1. ZrNbI4Br (P-1): HSE computed minimum vertical gap between the valence and conduction bands 1.59 eV